Calculated properties

r2SCAN predicts that the Cu–Cu solute pair (both atoms on Ru lattice sites) in RuAl (ruthenium aluminide) in Pm-3m (CsCl structure, 108-atom host supercell, relaxed distance 3.08 Å, ideal site distance 2.98 Å, 4 common host neighbors) has a relaxation volume difference ΔΩ_rel (pair minus sum of isolated defects) of 0.4 Å³, a maximum displacement d_max of the host atoms of 0.08 Å, a partial charge on copper from Bader analysis of -0.72 e, a shortest Cu-Al interatomic distance of 2.63 Å and a distance of the copper atom from its nominal lattice position of 0.05 Å.
r2SCAN gives the Cl-N complex (off-center substitutional Cl at the Ru site, interstitial N) in Ru (ruthenium metal) in P63/mmc (supercell: 96 sites, separation: 3.52 Å, shared host neighbors: none, Ru neighbors: 3 for Cl, 6 for N) a relaxation volume difference ΔΩ_rel (pair minus sum of isolated defects) of -0.3 Å³, a maximum displacement d_max of the host atoms of 0.15 Å, a partial charge on chlorine from Bader analysis of -0.48 e, a shortest Cl-Ru interatomic distance of 2.29 Å, a distance of the chlorine atom from its nominal lattice position of 0.56 Å and a partial charge on nitrogen from Bader analysis of -1.10 e.